(100)-oriented Si0.5Ge0.5 with a 2×1 surface whose dimer atoms each carry one Cl, etch step H(g) → H (on the site's neighbour Si), with the surface's Ge-Si parted (the first reaction of H• near the Ge-Si back bond of (*Si)2(*SiCl)GeCl), near the site: one Si that starts bonded to Si at 2.34, Ge at 2.39, Ge at 2.40 and Ge at 2.40 Å, 1.22 nm² cell / r²SCAN+rVV10 (remark: one random arrangement of the alloy; the saddle may be that of another motion) / Si-H distance at the transition state (a bond that the reaction forms): 4.29 Å